* NaBS2 [P21/c], +1.5% biaxial strain in the (001) plane: DFT (PBEsol) theoretical band-gap energy 2.05 eV
* SnSiGe2 [P63mc], -0.8% biaxial strain in the (0001) plane: DFT (PBEsol) theoretical band-gap energy 0.00 eV
* La2YLuO6 [P3m1], P3m1 order with 10% unlike pairs: HSE06@PBE (remark: doubtful) theoretical band-gap energy 5.73 eV
* ScInN2 [R-3m]: PBEsol0 theoretical band-gap energy 3.71 eV
* half-Heusler HfPtSn, on the lattice of TiPtSn: PBE0 theoretical band-gap energy 2.03 eV
* TaWSSe3 [P3m1], -3% uniaxial strain along [11-20], other dimensions held: DFT-LDA theoretical band-gap energy 0.00 eV
* CdHgZn2S4 [P3m1], P3m1 order with 40% unlike pairs: HSE06@PBE theoretical band-gap energy 1.72 eV
* Zn3P2 [Ia-3]: HSE06@PBE theoretical band-gap energy 1.03 eV [experimental value: Zn3P2 (tetragonal, P42/nmc): band gap 1.5 eV (direct)]
* ZrTi3O8 [Cmmm]: DFT (PBE) theoretical band-gap energy 1.94 eV
* Mg5ZnO6 [P2/m]: HSE06@PBE theoretical band-gap energy 5.25 eV
* NiPt3Al6 [P3m1]: DFT (PBE) theoretical band-gap energy 0.00 eV
* NaLiBa2As2 [P-62m]: HSE06@PBE theoretical band-gap energy 1.40 eV
* ZrGeSiO6 [P2]: AM05 theoretical band-gap energy 4.50 eV
* HfSi2O6 [C2]: GW (G₀W₀@PBEsol) theoretical band-gap energy 7.40 eV
* In4Al2P3As3 [Cm]: DFT (PBEsol) theoretical band-gap energy 0.69 eV
* Ti2Pt3SSe9 [P3m1]: PBE+D3(BJ) theoretical band-gap energy 0.00 eV
* Sb2SSeTe [R3m]: GW (G₀W₀@PBE) (remark: doubtful: the step to a band edge, which was taken from another method's bands, may not hold here) theoretical band-gap energy 0.28 eV
* ZrW [Cmmm], on the lattice of ZrTa: DFT (r2SCAN) theoretical band-gap energy 0.00 eV
* GeSi3C3Sn [Cm], +1% biaxial strain in the (100) plane: LAK theoretical band-gap energy 0.00 eV
* Si3Ge2Sn [P3m1], +1.5% uniaxial strain along [1-100]: DFT (PBE) (remark: doubtful: so small a gap may close between the k-points) theoretical band-gap energy 0.02 eV
* Zn5S2Se2Te [R3m], +2.4% biaxial strain in the (10-10) plane, other dimensions held: DFT (PBE) theoretical band-gap energy 0.00 eV
* Ti2NbN3 [Pmmn]: TPSS theoretical band-gap energy 0.00 eV
* SnGe3Se3Te [Pm]: DFT-LDA theoretical band-gap energy 0.44 eV
* WS2 [P63/mmc]: hybrid DFT (HSE06) theoretical band-gap energy 1.43 eV [experimental value: band gap 1.35 eV (layer-type)]